compound & symmetry & case & method & calculated band-gap energy [eV] \\
\hline
tetragonal ordered SrTa0.5Nb0.5NO2 & P4cc, #103 & under an applied pressure of 7.5 GPa & DD-RSH-CAM & 3.14 \\
RuCo2Ni2Si10 & R3m & +2.4% uniaxial strain along [0001] & AM05 & 0.00 \\
monoclinic lanthanum silver gold silicide La4AgAuSi4 & Cm, #8 & - & DFT (PBEsol) & 0.00 \\
rhombohedral ordered Mg0.25Cd0.25Zn0.5O & R3m, #160 & +2% axial strain along [0001] at fixed cross-section & mBJ & 1.92 \\
tetragonal Y-Cu-Bi compound Y2Cu4Bi5 & I4/mmm, #139 & - & TASK & 0.00 \\
Zr5MnSb3 & P63/mcm & spins ferromagnetic & DFT (r2SCAN) & 0.00 \\
triclinic C14H14N4O6 & P-1, #2 & under an applied pressure of 2 GPa & HSE06+D3 & 3.53 \\
Rh3NiAl6 & Amm2 & at 8 GPa & r²SCAN+rVV10 & 0.00 \\